Simulation summary

Task: estimate the r2SCAN+rVV10 result for a gain peak (mostly the bend of OH bonded to Si) in the infrared difference spectrum (after less before, reacting groups only, field normal to the surface, 20 cm-1 line width) of the step O-HfI3* + NH3 → O-HfI2(NH2)* + HI (earlier: HfI4 binds at O-H and loses I as HI) on (101)-oriented alpha-cristobalite SiO2 with 4.9 Q3 Si-OH surface sites per nm² (1.6 nm² surface cell) (remark: not checked against measurements; the product may have lower forms).
Answer: increase in IIR per cell, reported as one line of the same peak amplitude 14 km/mol